niobium diboride (#191), vacancy-mediated migration of Ir, substitutional on the Nb site, paired with V_Nb by r²SCAN -> net atomic charge of Ir from Bader analysis, lowest-energy state -0.28 e, Ir magnetic moment in the lowest-energy configuration 0 μB, defect-induced volume change upon relaxation, lowest-energy state -2.8 Å3, d_min(Ir-B) in the lowest-energy configuration 2.12 angstrom
monoclinic hafnium oxide (#14), In_Hf-S_O complex, charge -1, on the O site with 3 Hf at 2.04 to 2.14 Å, atom: S with 1 In at 2.32 Å, 4 Hf at 2.41 to 3.10 Å and 6 O at 2.71 to 2.93 Å, part of the defect by PBEsol ΔSCF on r²SCAN geometries (remark: such values missed their lab check, which had only other elements) -> S 2p core-level binding energy shift relative to substitutional S on the O site in charge state 0 -0.01 eV
surface reaction SiHCl3* → SiHCl2* + Cl* over NiSi(111) (Ni/Si termination) at an iPr-dad coverage of 0.6 per nm², 1.54 nm² cell, iPr-dad: 1,4-diisopropyl-1,4-diazabutadiene by harmonic transition-state theory on RPBE//rev-vdW-DF2 (remark: the path may rise further; only an estimate, as no saddle converged; the reactant is unbound in this method, so this means little) -> log10 of the rate constant of the forward reaction in s⁻¹ at 200 °C 6.1, log10 of the rate constant of the forward reaction in s⁻¹ at 300 °C 7.1, log10 of the rate constant of the forward reaction in s⁻¹ at 400 °C 7.8
α-cristobalite SiO2(101) with 4.9 single silanols per nm², band of the O-H stretch of OH bonded to Hf (the 3rd highest in wavenumber of 3 such; one mode per cell) at the reacting site after the step O-Hf(NEtMe)(OH)2* + H2O → O-Hf(OH)3* + HNEtMe (earlier: Hf(NEtMe)4 binds at O-H and loses NEtMe as HNEtMe, then H2O replaces the grafted group's NEtMe with OH, releasing HNEtMe (twice)), 1.6 nm² cell by rev-vdW-DF2 (remark: the product may have lower forms) -> avg. bond length (stretching bonds) 0.973 angstrom
H-saturated Si(100)-2×1 (two H per dimer, one on each Si), reaction Si-H* + AlMe2Cl → Si-Me* + AlHMeCl (ligand's swap with surface hydrogen), lateral cell size 1.18 nm² by r²SCAN+rVV10 -> outward dipole change Δμ per cell (TS − initial surface) 0.03 e Å, transition-state Hirshfeld charge of the reacting silicon atom 0.13 e, transition-state Hirshfeld charge of the reacting hydrogen atom -0.10 e, transition-state Hirshfeld charge of the reacting aluminum atom 0.38 e, transition-state Hirshfeld charge of the reacting carbon atom -0.21 e, post-step minus pre-step surface dipole moment per cell (outward positive, any released gas excluded) 0.11 e Å
bare amorphous Al2O3, C atom (bonded to H and 2 C; C-C 1.39 Å) of intact adsorbed pyridine, coverage 0.90 per nm² by r²SCAN on r²SCAN+rVV10 geometries (remark: one small patch, and a learned potential made the glass; a bond of the surface opens; less sure, as electrons probably drifted into a level that the hole pulls down) -> Bader charge of C with the core hole (hole charge included) -1.19 e, Bader electrons gained by the adsorbate upon core-hole creation (overestimates the charge transfer) 0.10
amorphous In-Zn-O with In:Zn = 1:2, O atom (of a hydroxyl; neighbours Zn at 1.92 Å (which has 4 O), In at 2.14 Å (4 O); H at 0.984 Å; 0.98 Å from the defect) at interstitial H (charge -1; as a hydroxyl; nearest metals Zn at 2.4 Å, Zn at 2.4 Å, In at 2.6 Å, In at 2.7 Å and Zn at 2.7 Å) by r²SCAN ΔSCF (remark: a learned potential made the glass; it may ionize in a larger cell; metals trap two of the electrons, and in HSE06 such forms are almost never as stable as charge +1; includes a lasting rearrangement of the glass; without the cell's charged background, about 0.2 eV higher per unit of positive charge) -> O 1s XPS binding energy shift vs. the mean over O atoms in the defect-free film 1.38 eV
rock salt Al0.75Sc0.25N with Ti on 8.33% of the cation sites and C on 8.33% of the anion sites, stress-free, one quasi-random Al32Sc12Ti4C4N44 cell by r²SCAN+rVV10 -> cell volume normalized per cation site 18.55 Å3